Task: estimate the r²SCAN on HSE06 geometries result for an aluminum monovacancy complexed with a hafnium-on-aluminum substitution in AlN (charge +1, spin 3/2, about Cs symmetry, nucleus: N with 3 Al at 1.89 to 1.94 Å, 3.54 Å from the atom with the most spin) (remark: the ground state is unsure).
Answer: ¹⁴N NQCC 4.92 MHz and local spin population from Voronoi analysis 0.771 electrons